Formula, Symmetry, Theory, Result, measured
Al2C2Y, P-3m1, DFT (r2SCAN), r2SCAN full-QHA average linear CTE at 300 K 7.6 ppm/K; degree of cancellation of the positive thermal expansivity contribution by negative-γ phonon modes at T = 300 K (r2SCAN meta-GGA) 0.0 %, -
SeZn, -, r²SCAN+rVV10, "r2SCAN full-QHA average linear CTE at 300 K 7.5 ppm/K; degree of cancellation of the positive CTE contribution by negative thermal expansion (NTE) modes at T = 300 K, calculated with r2SCAN 19 %", linear thermal expansion coefficient 7.1 10⁻⁶/K (sphalerite)
Sr-åkermanite (Sr2MgSi2O7), P-421m, DFT (r2SCAN), r2SCAN full-QHA average linear CTE at 300 K 9.4 ppm/K; degree of cancellation of the positive thermal expansivity contribution by negative-γ phonon modes at T = 300 K (r2SCAN meta-GGA) 0.0 %, -
wurtzite BP, -, "r²SCAN, fully quasi-harmonic", r2SCAN full-QHA average linear CTE at 300 K 3.1 ppm/K, "BP (zincblende, F-43m): linear thermal expansion coefficient 3.65 10⁻⁶/K"